First-principles data

V2B3 (Cmcm), -1% biaxial strain in the (001) plane by r2SCAN => first-shell B bond distance (max.) 1.756 Å, (001) out-of-plane strain 0.362 %
B2NP (Pmc21), -1.2% biaxial strain in the (100) plane by r2SCAN => first-shell B bond distance (max.) 1.680 Å, (100) out-of-plane strain 0.317 %
B2S3 (Cmc21) by r2SCAN => first-shell B bond distance (max.) 1.986 Å
AlB2N3 (Cmc21), +3% biaxial strain in the (001) plane by r2SCAN => first-shell B bond distance (max.) 1.683 Å, (001) out-of-plane strain -1.656 %
FeB2 (Pnma), at 15 GPa by r2SCAN => first-shell B bond distance (max.) 2.177 Å, ΔV/V_0 -4.127 %
B3NP2 (Imm2), -1.5% uniaxial strain along [010] by r2SCAN => first-shell B bond distance (max.) 1.743 Å, average transverse strain 0.194 %
CrB4 (Immm), +1.6% biaxial strain in the (001) plane by r2SCAN => first-shell B bond distance (max.) 1.891 Å, (001) out-of-plane strain -0.260 %
BFCl2 (Cmcm), at 3 GPa by HSE06+D3 => first-shell B bond distance (max.) 1.319 Å, ΔV/V_0 -24.21 %
CrB-type MoB, +1.6% biaxial strain in the (001) plane by r2SCAN => first-shell B bond distance (max.) 1.836 Å, (001) out-of-plane strain -1.067 %
B3N2P (Imm2), -1% biaxial strain in the (100) plane by r2SCAN => first-shell B bond distance (max.) 1.664 Å, (100) out-of-plane strain 0.283 %
CdB2O4 (Cccm), +0.8% uniaxial strain along [100] by r2SCAN => first-shell B bond distance (max.) 1.504 Å, average transverse strain -0.133 %
AlInB2P4 (Pmm2) by HSE06 => first-shell B bond distance (max.) 2.084 Å
CrB-type NiB, -1.5% uniaxial strain along [010] by r2SCAN => first-shell B bond distance (max.) 1.778 Å, average transverse strain 0.500 %
AlBAsSb (Pmm2), +3% uniaxial strain along [001] by r2SCAN => first-shell B bond distance (max.) 2.321 Å, average transverse strain -0.794 %
Hf3BN2 (Immm), -0.75% biaxial strain in the (001) plane by r2SCAN => first-shell B bond distance (max.) 2.321 Å, (001) out-of-plane strain 0.392 %
AlBN2 (Cm), -0.5% biaxial strain in the (100) plane by r2SCAN+rVV10 => first-shell B bond distance (max.) 1.503 Å, (100) out-of-plane strain 0.392 %